Calculated properties

CH2CH adsorbate on Al-terminated γ-TiAl (110)
functional: rev-vdW-DF2
remark: this method missed its lab check
formation energy relative to CH4(g) and H2(g): 1.89 eV